First-principles data

DFT (r2SCAN) run on YIr3B4 (space group P63/m) finished: unscreened free-carrier plasma energy ħω_p = 2.03 eV, unscreened plasma energy (minimum over polarisation directions) = 1.79 eV, lowest plasmon frequency = 9.46 eV, opaque-surface solar absorptance α_sol = 53 %, T_lum (film thickness 10 nm) = 20 %, width of the photon-energy range with hyperbolic dispersion = 0.00 eV
DFT (r2SCAN) run on tetragonal Ca2NiCoN2 (space group No. 136) finished: unscreened free-carrier plasma energy ħω_p = 2.74 eV, unscreened plasma energy (minimum over polarisation directions) = 0.58 eV, lowest plasmon frequency = 10.93 eV, opaque-surface solar absorptance α_sol = 59 %, T_lum (film thickness 10 nm) = 44 %, width of the photon-energy range with hyperbolic dispersion = 0.15 eV